Relaxed structures from a DFT study of Ir(cod)Cp adsorbed on Ir(211) precovered with 5.5 H per nm²

They can include metastable forms and reference structures, such as a clean host or a free molecule. Learned potentials proposed many of the starting structures, and made any amorphous part.

A slab (C13H27Ir121), relaxed in rev-vdW-DF2 with the first 60 atoms held:
161
Lattice="13.643 0 0 -2.7286 13.3674 0 0 0 30" pbc="T T F"
Ir 6.822 0 6
Ir -0.273 1.337 6
Ir 6.276 2.674 6
Ir -0.819 4.01 6
Ir 5.73 5.347 6
Ir -1.364 6.684 6
Ir 5.184 8.02 6
Ir -1.91 9.357 6
Ir 4.639 10.694 6
Ir -2.456 12.031 6
Ir 2.183 0.446 6.788
Ir 8.732 1.782 6.788
Ir 1.637 3.119 6.788
Ir 8.186 4.456 6.788
Ir 1.091 5.792 6.788
Ir 7.64 7.129 6.788
Ir 0.546 8.466 6.788
Ir 7.094 9.803 6.788
Ir 0 11.139 6.788
Ir 6.549 12.476 6.788
Ir 11.187 0.891 7.575
Ir 4.093 2.228 7.575
Ir 10.642 3.565 7.575
Ir 3.547 4.901 7.575
Ir 10.096 6.238 7.575
Ir 3.002 7.575 7.575
Ir 9.55 8.912 7.575
Ir 2.456 10.248 7.575
Ir 9.004 11.585 7.575
Ir 1.91 12.922 7.575
Ir 0 0 8.363
Ir 6.549 1.337 8.363
Ir -0.546 2.674 8.363
Ir 6.003 4.01 8.363
Ir -1.091 5.347 8.363
Ir 5.457 6.684 8.363
Ir -1.637 8.02 8.363
Ir 4.912 9.357 8.363
Ir -2.183 10.694 8.363
Ir 4.366 12.031 8.363
Ir 9.004 0.446 9.151
Ir 1.91 1.782 9.151
Ir 8.459 3.119 9.151
Ir 1.364 4.456 9.151
Ir 7.913 5.792 9.151
Ir 0.819 7.129 9.151
Ir 7.367 8.466 9.151
Ir 0.273 9.803 9.151
Ir 6.822 11.139 9.151
Ir -0.273 12.476 9.151
Ir 4.366 0.891 9.938
Ir 10.914 2.228 9.938
Ir 3.82 3.565 9.938
Ir 10.369 4.901 9.938
Ir 3.274 6.238 9.938
Ir 9.823 7.575 9.938
Ir 2.729 8.912 9.938
Ir 9.277 10.248 9.938
Ir 2.183 11.585 9.938
Ir 8.732 12.922 9.938
Ir 13.341 1.332 10.717
Ir 6.243 2.665 10.712
Ir 12.798 4.012 10.715
Ir 5.701 5.341 10.71
Ir 12.255 6.681 10.707
Ir 5.166 8.019 10.704
Ir 11.714 9.356 10.707
Ir 4.622 10.691 10.708
Ir 11.164 12.023 10.717
Ir 4.065 13.363 10.71
Ir 2.141 0.435 11.473
Ir 8.708 1.774 11.466
Ir 1.597 3.118 11.471
Ir 8.154 4.446 11.46
Ir 1.056 5.8 11.488
Ir 7.608 7.123 11.456
Ir 0.517 8.467 11.505
Ir 7.067 9.803 11.461
Ir -0.022 11.11 11.5
Ir 6.516 12.474 11.472
Ir 11.197 0.893 12.284
Ir 4.1 2.202 12.305
Ir 10.656 3.571 12.284
Ir 3.553 4.908 12.254
Ir 10.105 6.24 12.279
Ir 2.987 7.575 12.253
Ir 9.559 8.919 12.281
Ir 2.465 10.242 12.27
Ir 9.015 11.586 12.283
Ir 1.908 12.909 12.267
Ir 11.99 8.011 13.033
Ir 6.568 1.337 13.101
Ir -0.511 2.685 13.149
Ir 6.007 4.017 13.108
Ir -1.087 5.355 13.108
Ir 5.462 6.687 13.109
Ir 4.907 9.354 13.118
Ir 11.456 10.704 13.108
Ir 4.346 12.025 13.122
Ir 0.033 0.004 13.154
Ir 8.964 0.44 13.783
Ir 1.911 1.794 13.791
Ir 8.413 3.11 13.775
Ir 1.354 4.47 13.787
Ir 7.865 5.776 13.767
Ir 7.311 8.463 13.764
Ir 6.764 11.135 13.775
Ir -0.291 12.473 13.782
Ir 0.799 7.14 13.907
Ir 0.185 9.789 14.024
Ir 3.745 3.58 14.542
Ir 3.226 6.21 14.544
Ir 2.752 8.894 14.524
Ir 4.346 0.905 14.569
Ir 10.795 2.219 14.58
Ir 10.243 4.896 14.557
Ir 9.678 7.547 14.552
Ir 9.141 10.21 14.557
Ir 2.116 11.629 14.592
Ir 8.615 12.887 14.584
H 12.562 2.558 14.809
H 10.373 13.28 14.814
H 11.793 8.675 15.413
H 4.652 2.415 15.511
H 3.584 7.646 15.53
H 4.007 5.006 15.617
H 11.225 0.9 15.733
H 10.796 3.621 15.705
H 10.395 6.308 15.654
C -0.803 8.805 15.727
H 9.731 8.962 15.687
H 9.163 11.591 15.71
C 0.017 7.535 15.868
H 4.875 11.383 16.031
H -0.594 6.637 16.079
H 4.494 0.45 16.334
H 6.904 0.182 16.4
C 2.202 12.689 16.414
Ir 1.569 9.969 16.544
H 0.167 12.26 16.89
C 0.913 7.893 17.029
H 4.214 9.335 16.99
C -0.652 9.562 16.976
C 4.383 11.499 17.012
C 3.601 12.825 17
H -1.293 10.402 17.246
C 1.173 11.987 17.242
C 3.643 10.215 17.301
H 1.651 7.196 17.429
H 5.204 11.577 17.753
C 0.213 8.861 17.852
H 3.523 13.254 18.015
C 2.738 10.019 18.384
H 2.731 9.013 18.817
C 1.252 12.034 18.767
H 0.326 9.033 18.921
H 1.355 13.08 19.114
H 0.281 11.682 19.15
C 2.367 11.144 19.342
H 3.271 11.734 19.562
H 2.044 10.715 20.302
